Calculated properties

## cubic Ag₂O(110)/trigonal SiO₂(011̄1) heterostructure
r²SCAN+rVV10 with HSE06 band edges results
valence offset (film less substrate): 2.80 eV
conduction offset (film less substrate): -4.03 eV

## cubic CaO(100)/tetragonal Ba₂OTe(001) heterostructure
r²SCAN+rVV10 with HSE06 band edges results
valence offset (film less substrate): -0.876 eV
conduction offset (film less substrate): 2.02 eV

## cubic BaZrO₃(100)/cubic GeTe(100) heterostructure
r²SCAN+rVV10 with HSE06 band edges results
valence offset (film less substrate): -1.79 eV
conduction offset (film less substrate): 2.61 eV

## Fm-3m SrS(100) on I-42d ZnSnAs2(100)
r²SCAN+rVV10 with HSE06 band edges results
valence offset (film less substrate): -1.78 eV
conduction offset (film less substrate): 0.992 eV

## P63mc BeO(10-10) on R-3 MnTiO3(0001)
r²SCAN+rVV10 with HSE06 band edges results
valence offset (film less substrate): -1.43 eV
conduction offset (film less substrate): 4.81 eV

## tetragonal YPO₄(110)/hexagonal ZnO(112̄0) heterostructure
r²SCAN+rVV10 with HSE06 band edges results
valence offset (film less substrate): -1.53 eV
conduction offset (film less substrate): 3.82 eV

## rhombohedral GeSb₂Te₄(0001)/orthorhombic K₂PtS₂(013) heterostructure
r²SCAN+rVV10 with HSE06 band edges results
valence offset (film less substrate): 0.671 eV
conduction offset (film less substrate): -1.51 eV

## Fm-3m NaCl(110) on I4mm Pb2ZrTiO6(110) [perovskite (100)]
r²SCAN+rVV10 with HSE06 band edges results
valence offset (film less substrate): -1.57 eV

## tetragonal SnO₂(100)/orthorhombic K₂S₃(110) heterostructure
r²SCAN+rVV10 with HSE06 band edges results
valence offset (film less substrate): -2.90 eV
conduction offset (film less substrate): -2.42 eV

## Pm-3m BaSnO3(110) on F-43m InP(110)
r²SCAN+rVV10 with HSE06 band edges results
valence offset (film less substrate): -2.85 eV
conduction offset (film less substrate): -1.65 eV

## Fm-3m BaTe(100) on R-3m RbLaO2(0001)
r²SCAN+rVV10 with HSE06 band edges results
valence offset (film less substrate): -1.28 eV
conduction offset (film less substrate): -3.98 eV

## trigonal CaO₂H₂(0001)/cubic MgO(100) heterostructure
r²SCAN+rVV10 with HSE06 band edges results
valence offset (film less substrate): -0.796 eV
conduction offset (film less substrate): -1.35 eV

## cubic LiI(100)/cubic CsF(100) heterostructure
r²SCAN+rVV10 with HSE06 band edges results
valence offset (film less substrate): 1.16 eV
conduction offset (film less substrate): -1.22 eV

## F-43m GaAs(110) on Fm-3m Ba2MgWO6(110)
r²SCAN+rVV10 with HSE06 band edges results
valence offset (film less substrate): 3.21 eV
conduction offset (film less substrate): 0.224 eV

## trigonal BeF₂(101̄0)/monoclinic NiWO₄(010) heterostructure
r²SCAN+rVV10 with HSE06 band edges results
valence offset (film less substrate): -2.78 eV
conduction offset (film less substrate): 4.40 eV

## TiO₂(112) [I4₁/amd]/tetragonal WO₃(001) heterostructure
r²SCAN+rVV10 with HSE06 band edges results
valence offset (film less substrate): 0.229 eV
conduction offset (film less substrate): 2.16 eV

## Pm-3m BaSnO3(100) on Fm-3m CaS(100)
r²SCAN+rVV10 with HSE06 band edges results
valence offset (film less substrate): -1.70 eV
conduction offset (film less substrate): -2.51 eV

## cubic MgAl₂O₄(111)/rhombohedral Sr₃V₂O₈(0001) heterostructure
r²SCAN+rVV10 with HSE06 band edges results
valence offset (film less substrate): 1.12 eV
conduction offset (film less substrate): 3.16 eV

## tetragonal MgF₂(101)/orthorhombic InPO₄(010) heterostructure
r²SCAN+rVV10 with HSE06 band edges results
valence offset (film less substrate): -1.83 eV
conduction offset (film less substrate): 3.28 eV

## cubic MgO(100)/cubic MgRh₂O₄(110) heterostructure, coincidence cell 2
r²SCAN+rVV10 with HSE06 band edges results
valence offset (film less substrate): -0.780 eV
conduction offset (film less substrate): 2.80 eV

## P-3m1 MgCl2(0001) on P63/mmc YCuO2(11-20)
r²SCAN+rVV10 with HSE06 band edges results
valence offset (film less substrate): -4.51 eV
conduction offset (film less substrate): -1.43 eV

## Fm-3m KBr(110) on F-43m InSb(110), fit 2
r²SCAN+rVV10 with HSE06 band edges results
valence offset (film less substrate): -3.35 eV
conduction offset (film less substrate): 2.07 eV

## cubic CsF(100)/cubic SrS(100) heterostructure, coincidence cell 2
r²SCAN+rVV10 with HSE06 band edges results
valence offset (film less substrate): -3.04 eV
conduction offset (film less substrate): 0.886 eV

## P-3m1 ZrS2(0001) on Cmcm Al2TiO5(010)
r²SCAN+rVV10 with HSE06 band edges results
valence offset (film less substrate): 2.41 eV
conduction offset (film less substrate): -0.645 eV

## trigonal SiO₂(101̄0)/cubic CaF₂(110) heterostructure
r²SCAN+rVV10 with HSE06 band edges results
valence offset (film less substrate): 2.23 eV
conduction offset (film less substrate): 0.606 eV

## Pnma SrHfO3(010) on P4/nmm LaSF(001)
r²SCAN+rVV10 with HSE06 band edges results
valence offset (film less substrate): -1.29 eV
conduction offset (film less substrate): 2.10 eV

## tetragonal HfO₂(001)/cubic BaS(100) heterostructure
r²SCAN+rVV10 with HSE06 band edges results
valence offset (film less substrate): -2.35 eV
conduction offset (film less substrate): 0.889 eV

## hexagonal MoS₂(0001)/monoclinic V₂O₅(001) heterostructure
r²SCAN+rVV10 with HSE06 band edges results
valence offset (film less substrate): 2.53 eV
conduction offset (film less substrate): 1.15 eV

## Cmc21 Ca3Ti2O7(100) on P-4m2 InGaP2(001) [zincblende (100)]
r²SCAN+rVV10 with HSE06 band edges results
valence offset (film less substrate): -2.68 eV
conduction offset (film less substrate): -0.426 eV

## P-3m1 SrMg2Bi2(10-11) on P-3m1 CaMg2Bi2(10-11)
r²SCAN+rVV10 with HSE06 band edges results
valence offset (film less substrate): -0.134 eV
conduction offset (film less substrate): -0.140 eV

## TiO₂(101) [I4₁/amd]/monoclinic GdTaO₄(001) heterostructure, coincidence cell 3
r²SCAN+rVV10 with HSE06 band edges results
remark: 4f levels left out
valence offset (film less substrate): 0.248 eV
conduction offset (film less substrate): -1.76 eV

## cubic ZnTe(110)/rhombohedral RbSmS₂(101̄4) heterostructure
r²SCAN+rVV10 with HSE06 band edges results
remark: 4f levels left out
valence offset (film less substrate): 1.27 eV
conduction offset (film less substrate): 0.210 eV